BSe4Y5 (I4/m); r2SCAN; density 5.50 g/cm³; energy above competing phases 15 meV/atom; cohesive energy 5.47 eV/atom; states at Fermi level 0.30 per eV per atom
skutterudite Co2Ge3S3; r2SCAN; density 5.60 g/cm³; energy above competing phases -72 meV/atom; cohesive energy 4.16 eV/atom [measured: Co2Ge3S3 (R3): density = 5.54 g/cm³ (directly measured density)]
β-INZr; optB86b-vdW; density 6.12 g/cm³; energy above competing phases -116 meV/atom [measured: INZr (FeOCl type, Pmmn): density = 5.31 g/cm³ (X-ray density, X-ray powder diffraction)]
Sc2Ni2Sn (P4/mbm); r2SCAN; density 6.44 g/cm³; energy above competing phases 13 meV/atom; cohesive energy 4.70 eV/atom; states at Fermi level 0.70 per eV per atom
Co2(SeO3)F2 (Pnma); r2SCAN+U; density 4.82 g/cm³; energy above competing phases -35 meV/atom
AlFe4Si3 (R3); r2SCAN; density 6.12 g/cm³; energy above competing phases 36 meV/atom; cohesive energy 4.79 eV/atom; states at Fermi level 0.58 per eV per atom
Ge4HfScZr4 (P4/m); r2SCAN; density 7.52 g/cm³; energy above competing phases 18 meV/atom; cohesive energy 5.73 eV/atom; states at Fermi level 0.64 per eV per atom
B20 GeRu (P213); r2SCAN; density 10.08 g/cm³; energy above competing phases 8 meV/atom; cohesive energy 5.34 eV/atom
TcRh (P-6m2); r2SCAN; density 12.04 g/cm³; energy above competing phases 73 meV/atom; cohesive energy 5.98 eV/atom; states at Fermi level 0.86 per eV per atom
VMnP (Pnma); r2SCAN; density 6.34 g/cm³; energy above competing phases -39 meV/atom; cohesive energy 4.51 eV/atom; states at Fermi level 0.60 per eV per atom
Co4P4Sc3 (Immm); r2SCAN; density 5.71 g/cm³; energy above competing phases 34 meV/atom; cohesive energy 5.11 eV/atom; states at Fermi level 0.37 per eV per atom
NdO3Sc (Pnma); r2SCAN; density 6.07 g/cm³; energy above competing phases -47 meV/atom [measured: density = 6.122 g/cm³ (perovskite, from unit-cell volume)]